We ran HSE06 ΔSCF on r²SCAN+rVV10 geometries on a surface Hf atom (bonded to 6 O, and to O of the adsorbate; 2.0 Å below the adsorbate-free surface's top heavy atom) beside intact adsorbed acetone on hydroxylated monoclinic HfO$_2$ ($\bar{1}$11) facet with 2.3 terminal OH and 2.3 μ-OH groups per nm² (coverage 0.76 per nm²) (remark: its lab check passed, but had no case like this; its calibration, in a metal, may not carry over; a bond of the surface opens; less sure for a transition metal in a compound) and found that its core-level Hf 4f7/2 binding energy (from the vacuum level of the adsorbate-free surface, calibrated to one measured line) is 21.29 eV.